Simulation summary

gaseous Te(SiMe3)2, name: bis(trimethylsilyl)tellurium | binary-encounter-Bethe (BEB) theory on G0W0 levels//ωB97X-D3(BJ) (remark: not checked against measurements) | total electron-impact ionization cross section at 8 eV 0.117 Å² | total electron-impact ionization cross section at 10 eV 1.20 Å² | total electron-impact ionization cross section at 12 eV 3.14 Å² | total electron-impact ionization cross section at 15 eV 7.03 Å² | total electron-impact ionization cross section at 20 eV 15.1 Å² | total electron-impact ionization cross section at 30 eV 25.4 Å²
gaseous Mo(PF3), name: (trifluorophosphine)molybdenum | binary-encounter-Bethe (BEB) theory on G0W0 levels//ωB97X-D3(BJ) (remark: not checked against measurements; a ground state's spin is unsure) | total electron-impact ionization cross section at 8 eV 0.353 Å² | total electron-impact ionization cross section at 10 eV 1.57 Å² | total electron-impact ionization cross section at 12 eV 2.70 Å² | total electron-impact ionization cross section at 15 eV 4.21 Å² | total electron-impact ionization cross section at 20 eV 6.65 Å² | total electron-impact ionization cross section at 30 eV 10.2 Å²
gaseous Ru(dmbd)(CO), name: carbonyl(2,3-dimethylbutadiene)ruthenium | binary-encounter-Bethe (BEB) theory on G0W0 levels//ωB97X-D3(BJ) (remark: not checked against measurements) | total electron-impact ionization cross section at 8 eV 0.143 Å² | total electron-impact ionization cross section at 10 eV 1.34 Å² | total electron-impact ionization cross section at 12 eV 2.91 Å² | total electron-impact ionization cross section at 15 eV 5.74 Å² | total electron-impact ionization cross section at 20 eV 11.6 Å² | total electron-impact ionization cross section at 30 eV 19.6 Å²
gaseous Nb(NtBu)(OH), name: (tert-butylimido)(hydroxo)niobium | binary-encounter-Bethe (BEB) theory on G0W0 levels//ωB97X-D3(BJ) (remark: not checked against measurements; a ground state's spin is unsure) | total electron-impact ionization cross section at 8 eV 0.382 Å² | total electron-impact ionization cross section at 10 eV 1.23 Å² | total electron-impact ionization cross section at 12 eV 2.35 Å² | total electron-impact ionization cross section at 15 eV 5.07 Å² | total electron-impact ionization cross section at 20 eV 10.1 Å² | total electron-impact ionization cross section at 30 eV 16.6 Å²
gaseous P(NHMe)3, name: tris(methylamino)phosphine | binary-encounter-Bethe (BEB) theory on Hartree-Fock orbitals with an ωB97M-V threshold (remark: not checked against measurements) | total electron-impact ionization cross section at 8 eV 0.0169 Å² | total electron-impact ionization cross section at 10 eV 0.515 Å² | total electron-impact ionization cross section at 12 eV 1.31 Å² | total electron-impact ionization cross section at 15 eV 2.92 Å² | total electron-impact ionization cross section at 20 eV 6.67 Å² | total electron-impact ionization cross section at 30 eV 12.5 Å²